Simulation summary

Q: What does transition-state theory on RPBE//r²SCAN+rVV10 give for the etch step (*O)SiF3 + MeOH(g) → *OH + SiF3(OCH3)(g) (MeOH breaking the last Si-O back bond; once the site has reacted with 1 HF) on SiO2(0001) (α-quartz, 9.7 geminal SiOH/nm²) (simulation cell of 1.44 nm²) (remark: r2SCAN+rVV10 missed its lab check on barriers)?
A: The decadic logarithm of the barrier-crossing frequency per vacant site in s⁻¹ from the gas at 1 Torr and 25 °C is -25.3, the decadic logarithm of the barrier-crossing frequency per vacant site in s⁻¹ from the gas at 1 Torr and 250 °C is -14.2 and the decadic logarithm of the barrier-crossing frequency per vacant site in s⁻¹ from the gas at 1 Torr and 600 °C is -8.1.

Task: estimate the transition-state theory on r²SCAN+rVV10 result for the reaction SiH2Cl2(g) → SiHCl2* + H* (dissociative adsorption) at the two atoms of one dimer (bare Ge and bare Ge) on clean (2×1)-reconstructed Si0.5Ge0.5(001) under −2.0% epitaxial strain, matched to Si (A = 2.36 nm² per surface cell) (remark: this method missed its lab check on barriers; one random arrangement of the alloy).
Answer: log10 of the number of barrier crossings per second per free site from the gas at 1 Torr, 400 °C -0.2, log10 of the number of barrier crossings per second per free site from the gas at 1 Torr, 600 °C 0.2, log10 of the number of barrier crossings per second per free site from the gas at 1 Torr, 800 °C 0.5, log10 of the number of barrier crossings per second per free site from the gas at 1 Torr, 1000 °C 0.7, common logarithm of the rate constant in s⁻¹ for the adsorbed reactant to cross the barrier at 400 °C 8.0 and common logarithm of the rate constant in s⁻¹ for the adsorbed reactant to cross the barrier at 600 °C 8.8

Task: estimate the transition-state theory on rev-vdW-DF2//r²SCAN+rVV10 result for the reaction SiH3CH3(g) → SiH2CH3* + H* (dissociative adsorption; SiH2CH3 goes to the Si rest atom and H to the Si adatom) at an adatom and the nearest rest atom (bare Si and bare Si) on clean adatom-covered Si(111)-(2×2) surface (A = 1.54 nm² per surface cell) (remark: r2SCAN+rVV10 missed its lab check on barriers).
Answer: log10 of the number of barrier crossings per second per free site from the gas at 1 Torr, 400 °C -1.1, log10 of the number of barrier crossings per second per free site from the gas at 1 Torr, 600 °C -0.3, log10 of the number of barrier crossings per second per free site from the gas at 1 Torr, 800 °C 0.3, log10 of the number of barrier crossings per second per free site from the gas at 1 Torr, 1000 °C 0.7, common logarithm of the rate constant in s⁻¹ for the adsorbed reactant to cross the barrier at 400 °C 6.3 and common logarithm of the rate constant in s⁻¹ for the adsorbed reactant to cross the barrier at 600 °C 7.5